DFT results

| crystal | symmetry | functional | remark | ΔHf [eV/atom] |
|---|---|---|---|---|
| TaPdS2 | P-6m2 | AM05 | - | -0.81 |
| Lu4 S3 Se1 Te3 | C2 | HSE06 hybrid DFT | doubtful: it includes the strain energy of another functional's geometry | -1.79 |
| Mg1 O6 S2 Zn7 | P3m1 | DFT-LDA | - | -1.64 |
| Ag1 Mg1 Ti4 Zr6 | I4/mmm | r2SCAN meta-GGA | - | 0.02 |
| Ag2 Au1 Pt1 | P4mm | PBEsol+SOC | doubtful: it includes the strain energy of another functional's geometry | 0.02 |
| Co2 Fe3 Ni1 | C2/m | DFT-LDA | doubtful: it includes the strain energy of another functional's geometry | 0.07 |
| Ca4 Cl5 F3 | Pm | PET-MAD-S 1.6 (machine-learned potential) | - | -3.24 |
| As1 Ga1 In3 P1 Sb2 | Cm | r²SCAN+SOC | - | -0.29 |
| Ge1 Si1 Ti1 | Fdd2 | HSE06 hybrid DFT | - | -0.49 |
| Al2 As1 In1 Sb2 | P3m1 | r2SCAN meta-GGA | - | -0.29 |
| Mg1 Pb2 S1 Se2 | P-3m1 | r2SCAN meta-GGA | - | -0.91 |
| Ag3 Cu1 | Pm-3m | RPA@r²SCAN | - | 0.05 |
| Cu4 Ga2 Sc1 Zr1 | P-6m2 | r2SCAN meta-GGA | - | -0.39 |
| Al2 Cu6 Ga1 Mg3 | C2/m | PET-OMAD-S (machine-learned potential) | - | -0.13 |
| C1 Si5 | Imm2 | SevenNet-l3i5 (machine-learned potential) | doubtful: it relaxed to a cell whose proportions differ from the given one's by over 8% | 0.13 |
| Ag1 Hg2 In1 S2 Se2 | Fmm2 | r2SCAN meta-GGA | - | -0.40 |